{"formula": "tetragonal germanium dioxide", "case": "O vacancy (V(O)), lowest-energy structure taken separately for each charge", "xc": "DD-r²SCAN", "remark": "not checked against measurements", "lowest principal value of the elastic dipole tensor for q = +2, EF = E_VBM (positive = expansive) [eV]": -5.2, "intermediate principal component of the defect elastic dipole in charge state +2, Fermi energy at the valence-band maximum, positive for a defect that expands the host [eV]": 7.9, "maximum eigenvalue of the elastic dipole tensor Pij for q = +2 and EF = E_VBM (positive = expansive) [eV]": 14.2}
{"formula": "Y,Sc-codoped polar orthorhombic (Pca2_1) Hf₀.₅Zr₀.₅O₂ with Y on 6.25% and Sc on 6.25% of the cation sites and compensating vacancies on 3.12% of the O sites", "case": "fully relaxed, single Hf₁₄Zr₁₄Y₂Sc₂O₆₂ SQS", "xc": "PBEsol", "remark": "not checked against measurements; the polar phase is strongly distorted", "calculated band gap Eg (counting any defect levels) [eV]": 3.83}
{"formula": "gas-phase dissociative ionization e⁻ + Htfac → CH3C(O)CHC(CF2)OH⁺ + F + 2 e⁻", "case": "parent molecule: trifluoroacetylacetone (enol)", "xc": "r²SCAN-D4//ωB97X-D3(BJ)", "thermodynamic energy threshold E_thr at 0 K [eV]": 12.76}
{"formula": "otherwise H-covered Si(001)-2×1", "case": "reaction I* + H* → HI(g) (recombinative desorption) at the two atoms of one dimer (Ge-I and Ge-H), 2.36 nm² cell", "xc": "r²SCAN+rVV10", "remark": "not checked against measurements; a structure isn't fully relaxed", "reaction energy to the adsorbed products, before desorption [eV]": 2.34, "E_des (product) [eV]": 0.19}
{"formula": "Sc–N bond cleavage in Sc(OH)₂(H₂O)-NHSc(OH)₂(H₂O) (a cluster model of ScN) by HF₂⁻ in aqueous solution", "case": "3 extra explicit H2O, [etchant] = 1 M, incoming ligand coordinates to the metal first", "xc": "ωB97M-V/C-PCM//B3LYP-D4", "remark": "this method missed its lab check; includes the metal's uptake of water; the metal may hold too few waters; forms with a further bridge, which can be much lower, were left out", "G(product complex) − G(separated reactants) at 25 °C [kJ/mol]": -170.5}
{"formula": "amorphous In-Ga-Zn oxide (In:Ga:Zn = 1:2:1)", "case": "Zn atom (with a share of the trapped electrons; neighbours O at 1.98, 2.12 and 2.18 Å; nearest metal Zn at 2.47 Å; 3.6 Å from the defect) at interstitial H (charge -1; as a hydroxyl; nearest metals Ga at 2.5 Å, Ga at 2.6 Å, Ga at 2.6 Å, In at 2.7 Å and Ga at 3.4 Å)", "xc": "LAK ΔSCF on r²SCAN geometries", "remark": "not checked against measurements; a learned potential made the glass; metals trap two of the electrons, and in HSE06 such forms are almost never as stable as charge +1; includes a lasting rearrangement of the glass; without the cell's charged background, about 0.2 eV higher per unit of positive charge", "ΔEB(Zn 2p) with respect to the pristine-film Zn average [eV]": 0.12}
{"formula": "thermal ALD of Mo on Mo(110) using Mo(N(CH₃)₂)4 and O₂", "case": "doses: 10 Pa for 2 s then 100 Pa for 10 s, with 5 s purges", "xc": "a mean-field microkinetic model on rev-vdW-DF2 (worse than guessing on published processes)", "remark": "this model missed its lab check; the model has no sink for the precursor's carbon, so any that stays limits growth; saturation is unsure, as dense layers rebuild the surface; no growth of Mo, with solid MoO2 favoured; that may be false, as this functional puts deposition too far uphill", "net Mo deposition per ALD cycle at 100 °C [atoms/nm²]": 0.00, "net Mo deposition per ALD cycle at 200 °C [atoms/nm²]": 0.00, "net Mo deposition per ALD cycle at 300 °C [atoms/nm²]": 0.00, "net Mo deposition per ALD cycle at 400 °C [atoms/nm²]": 0.00}
{"formula": "NiAl (nickel monoaluminide)", "sg": "Pm3̄m, no. 221", "case": "unsupported 1.07-nm-thick nanosheet with (111) faces, made, 13 atomic layers, symmetric Al termination", "xc": "RPBE on rescaled r²SCAN geometries", "remark": "this method missed its lab check on elements' work functions", "workfunction ϕ [eV]": 4.11}
{"formula": "perovskite BaTiO₃ with 4 Ti replaced by Hf in a supercell of 8 formula units", "case": "one quasi-random cell, stress-free, space group Cc", "xc": "LDA", "remark": "not checked against measurements", "calculated band gap Eg [eV]": 2.57}
{"formula": "the transition state of the gas-phase reaction Si(CH3)3(OCH3) + Si(OH)2(OSiH3)2 → Si(CH3)3(OSi(OH)(OSiH3)2) + CH3OH", "case": "singlet path; second reactant: a molecular model of a geminal silanol; surface modeled: silica", "xc": "ωB97X-D3(BJ)", "Si-O distance (breaking bond) [Å]": 1.88, "Mayer bond order of the breaking Si–O bond": 0.67, "H-O distance (breaking bond) [Å]": 1.45, "Mayer bond order of the breaking H–O bond": 0.19, "forming Si–O bond length [Å]": 2.07, "Mayer's bond order for the nascent silicon-oxygen bond": 0.49}
{"formula": "atomic Br adsorbed on fluorinated α-Al2O3(0001), with 15.3 bridging F per nm²", "case": "θ = 0.73 nm⁻²", "xc": "ωB97M-V//r²SCAN+rVV10", "remark": "not checked against measurements", "adsorption energy (negative if bound) [eV]": -0.11, "energy of adsorption from half an isolated Br₂ molecule [eV]": 0.91}
{"formula": "amorphous multicomponent oxide with In, Ga and Zn cations in a mole ratio of 3:1:2", "case": "Zn atom (bonded to 4 O at 1.93 to 2.00 Å), pristine, quenched model 1", "xc": "HSE06 on r²SCAN geometries", "remark": "such values missed their lab check; a learned potential made the glass", "C_Q(⁶⁷Zn) [MHz]": 21.9}
{"formula": "gas-phase reaction In(NMe2)3 → In(NMe2)2 + NMe2", "xc": "a collision-limit estimate on ωB97M-V//PBE0-D3(BJ)", "remark": "not checked against measurements", "log10 k∞ (s⁻¹), upper bound, 200 °C": -5.7, "log10 k∞ (s⁻¹), upper bound, 300 °C": -1.2, "log10 k∞ (s⁻¹), upper bound, 400 °C": 2.0}
{"formula": "entrance-channel complex of the gas-phase CoCl₂ + H → CoCl + HCl abstraction", "case": "spin triplet", "xc": "r²SCAN-D4//ωB97X-D3(BJ)", "remark": "not checked against measurements", "enthalpy at 298 K with respect to the infinitely separated reactants [kJ/mol]": -155.5}
{"formula": "gaseous CH2ClCH2Cl", "case": "name: 1,2-dichloroethane", "xc": "binary-encounter-Bethe (BEB) theory on Hartree-Fock orbitals with an ωB97M-V threshold", "remark": "not checked against measurements", "total electron-impact ionization cross section at 100 eV [Å²]": 10.7, "total electron-impact ionization cross section at 200 eV [Å²]": 8.44, "total electron-impact ionization cross section at 500 eV [Å²]": 4.89, "total electron-impact ionization cross section at 1000 eV [Å²]": 2.95}
{"formula": "amorphous multicomponent oxide with In, Ga and Zn cations in a mole ratio of 4:1:1", "case": "non-defective", "xc": "HSE06 on r²SCAN geometries", "remark": "such values missed their lab check, which had only other elements; a learned potential made the glass", "ensemble average of the mean ¹¹⁵In C_Q magnitude over 4 quenched structures [MHz]": 209, "average absolute indium-115 quadrupole coupling constant C_Q (smallest of 4 quenched samples) [MHz]": 205, "mean absolute ¹¹⁵In quadrupolar coupling constant C_Q (maximum of 4 quenched samples) [MHz]": 219, "scatter (1σ) of the mean size of the quadrupole coupling C_Q of ¹¹⁵In (over 4 quenched samples) [MHz]": 7}
{"formula": "amorphous In-Ga-Zn oxide (In:Ga:Zn = 2:1:1)", "case": "O atom (neighbours Zn at 2.02 Å (which has 4 O), In at 2.08 Å (4 O), In at 2.11 Å (4 O), In at 2.25 Å (6 O); 2.39 Å from the defect) at an O vacancy (charge +1; the missing O was bonded to 3 In and 1 Zn; nearest metals In at 1.4 Å, In at 2.5 Å, In at 2.6 Å, Zn at 2.6 Å and Zn at 3.6 Å)", "xc": "LAK on r²SCAN geometries", "remark": "not checked against measurements; a learned potential made the glass; it may ionize in a larger cell; this form is never the stable one in HSE06", "oxygen-17 isotropic hyperfine coupling (HFC) [MHz]": -96.0, "smallest-magnitude principal value of the ¹⁷O hyperfine tensor [MHz]": -86.0, "intermediate-magnitude ¹⁷O A-tensor principal component [MHz]": -86.0, "largest-magnitude principal value of the ¹⁷O hyperfine tensor [MHz]": -115}
{"formula": "reaction Cu(acac)2* → Cu(acac)* + acac* on Al-terminated θ-CuAl2(001) precovered with 2.7 C2H5 per nm²", "case": "1.83 nm² cell, acac: acetylacetonate", "xc": "harmonic transition-state theory on RPBE//rev-vdW-DF2", "remark": "the surface itself rearranges; a bond is so stretched that an adsorbate may be little more than its pieces; it may split as it lands; the saddle has no imaginary mode on a rigid slab; may be too fast, as any rise to the separated fragments isn't counted", "log₁₀ of the forward rate constant kf (s⁻¹) at 200 °C": 11.0, "log₁₀ of the forward rate constant kf (s⁻¹) at 300 °C": 11.2, "log₁₀ of the forward rate constant kf (s⁻¹) at 400 °C": 11.3}
{"formula": "gaseous ReS", "case": "name: rhenium monosulfide", "xc": "PBE0-D3(BJ)//ωB97X-D3(BJ)", "remark": "not checked against measurements; includes a large, rough spin-orbit shift; a ground state's spin is unsure", "vertical electron affinity (VEA) [eV]": 1.90, "adiabatic electron affinity (EA_a) [eV]": 1.90}
{"formula": "single Mo adatom on Ta(110) with 0.25 ML Ir substituted into the top layer", "xc": "transition-state theory on PBEsol with r²SCAN+rVV10's prefactor", "remark": "not checked against measurements; the added element's arrangement is assumed; the prefactor is assumed, and may be tenfold off", "exchange frequency per pathway with a surface atom at 25 °C [s⁻¹]": 1.9e-10, "exchange frequency per pathway with a surface atom at 100 °C [s⁻¹]": 6.5e-06, "exchange frequency per pathway with a surface atom at 250 °C [s⁻¹]": 0.96, "exchange frequency per pathway with a surface atom at 400 °C [s⁻¹]": 710}
{"formula": "SiHCl(ads) → SiH(ads) + Cl(ads) on Si-terminated IrSi(011) (axes b < a < c)", "xc": "r²SCAN+rVV10//rev-vdW-DF2", "remark": "the same calculation in rev-vdW-DF2 missed its lab check; no saddle, as the path falls straight to the products", "maximum energy along the proposed reaction path, relative to the adsorbed reactant [eV]": 0.26}
{"formula": "gas-phase ligand exchange Ru(Me-amd)2(CO)2 + BH3 → RuH(Me-amd)(CO)2 + BH2N(C(CH3)(NCH3))(CH3)", "case": "Me-amd: N,N'-dimethylacetamidinate", "xc": "r²SCAN-D4//ωB97X-D3(BJ)", "remark": "not checked against measurements", "enthalpy of the singlet transition state for step 2 of 2 relative to the separated reactants at 298 K [kJ/mol]": -72.2}
{"formula": "CH₂NH* dissociation into CH₂N* and H* on the Si-terminated C49-TiSi₂(021) surface (a < c < b)", "xc": "harmonic transition-state theory on RPBE//rev-vdW-DF2", "remark": "the surface itself rearranges", "log₁₀ of the forward rate constant kf (s⁻¹) at 200 °C": 4.1, "log₁₀ of the forward rate constant kf (s⁻¹) at 300 °C": 5.7, "log₁₀ of the forward rate constant kf (s⁻¹) at 400 °C": 6.9}
{"formula": "amorphous In-Zn-O with In:Zn = 1:2", "case": "In atom (neighbours O at 2.05, 2.12, 2.17 and 2.20 Å; nearest metal Zn at 2.93 Å; 2.05 Å from the defect) at an O vacancy (charge +1; the missing O was bonded to 1 In and 2 Zn; nearest metals Zn at 1.9 Å, Zn at 1.9 Å, In at 2.1 Å, Zn at 3.3 Å and Zn at 3.4 Å)", "xc": "r2SCAN", "remark": "not checked against measurements; a learned potential made the glass; this method's Ga and In couplings were 30 to 70% too small in two measured radicals; the isotropic part lacks core polarization; this form is never the stable one in HSE06", "a_iso(¹¹⁵In) [MHz]": 643, "A_min(¹¹⁵In) (hyperfine principal value of smallest magnitude) [MHz]": 608, "A_mid(¹¹⁵In) (hyperfine principal value of intermediate magnitude) [MHz]": 616, "principal value of A(¹¹⁵In) with the largest magnitude [MHz]": 705}
{"formula": "gas-phase reaction Zn(iPr-amd)(C2H5) → ZnH(iPr-amd) + C2H4", "case": "iPr-amd: N,N'-diisopropylacetamidinate", "xc": "RPBE//PBE0-D3(BJ)", "remark": "the same calculation in ωB97M-V missed its lab check on main-group barriers", "ΔH‡_298 (single step) [kJ/mol]": 184.9}
{"formula": "Ag at the coincidence boundary between Cu (111) and Ti (0001)", "case": "0.66 nm² of interface per solute atom, supercell with 4:3 surface cells, rotation angle 30°, in-plane strains in Ti of -0.6% and -0.6%", "xc": "r2SCAN", "remark": "not checked against measurements; an idealized interface, with no sites tried inside the Ti", "ΔE_seg for the most stable segregation site, bulk Cu substitutional reference (negative = attractive) [eV]": -0.07}
{"formula": "the aqueous cleavage of the Si-O bond of Si(OH)3-OSn(OH)3 (a cluster model of a silicate of Sn) by water (helped by H3PO4)", "case": "3 further explicit waters, etchant at 1 mol/L, an alternative to the lowest path found, associative path", "xc": "ωB97M-V/C-PCM//B3LYP-D4", "remark": "this method missed its lab check; the metal has fewer neighbors than in many solids, so may react far more easily than its film; the metal may hold too few waters; forms with a further bridge, which can be much lower, were left out", "ΔG‡(25 °C, largest rise from reactants or any earlier minimum) [kJ/mol]": 59.1}
{"formula": "the aqueous cleavage of the Sn-O bond of Sn(OH)3-OSn(OH)3 (a cluster model of SnO2) by water", "case": "3 further explicit waters, in pure water, hydrolysis", "xc": "ωB97M-V/C-PCM//B3LYP-D4", "remark": "this method missed its lab check; the metal has fewer neighbors than in many solids, so may react far more easily than its film; the metal may hold too few waters; ωB97M-V's barriers on metals are below measured ones; forms with a further bridge, which can be much lower, were left out", "ΔG‡(25 °C, largest rise from reactants or any earlier minimum) [kJ/mol]": 51.6, "decadic logarithm of the Eyring–Polanyi rate per bond in s⁻¹ at 25 °C in neat water": 3.7}
{"formula": "RuAl", "sg": "Pm-3m", "case": "Mo migration by the vacancy mechanism, on Al's site, paired with a vacancy of Al", "xc": "RPBE on r²SCAN geometries", "remark": "the same calculation in r2SCAN missed its lab check; the vacancy wasn't relaxed in its final electronic state", "Ea for diffusion at constant cv [eV]": 3.70}
{"formula": "gaseous Ru(cod)(CO)3", "case": "10 Pa in 100 Pa of N2, cod: 1,5-cyclooctadiene", "xc": "unimolecular rate theory on ωB97M-V//PBE0-D3(BJ)", "remark": "this method missed its lab check on main-group rates; faster routes may be missing", "log10 of an upper bound on the summed rates of all one-step unimolecular decomposition channels in s⁻¹ at 100 °C": -0.7, "log10 of an upper bound on the summed rates of all one-step unimolecular decomposition channels in s⁻¹ at 200 °C": 3.3, "log10 of an upper bound on the summed rates of all one-step unimolecular decomposition channels in s⁻¹ at 300 °C": 5.7, "log10 of an upper bound on the summed rates of all one-step unimolecular decomposition channels in s⁻¹ at 400 °C": 6.6, "conservative (lower-bound) decomposition temperature, total one-step unimolecular rate of 0.01 s⁻¹ [°C]": 75}
{"formula": "interstitial F in a non-crystalline In-Ga-Zn mixed oxide (In:Ga:Zn = 1:3:6 by moles of metal)", "case": "mean over 3 sites with 3 Zn around the defect's anion, Fermi level at the conduction band minimum, against ½F2", "xc": "HSE06", "remark": "a learned potential made the glass; not checked against measurements", "E_f (q = -1) [eV]": -3.46}
{"formula": "the reaction Ni(CH2CHCH2)(Cp)* → Ni(cyclo[CCHCHCHCH])(CH2CHCH2)* + H* on Si-terminated NiSi2(111) precovered with 5.2 I per nm²", "case": "1.15 nm² cell", "xc": "optB88-vdW//rev-vdW-DF2", "remark": "the same calculation in rev-vdW-DF2 missed its lab check on clean surfaces' barriers; the surface itself rearranges; DFT didn't follow the whole path; it binds differently on the clean surface", "TS energy shift, covered minus clean surface, gas-referenced [eV]": 1.88}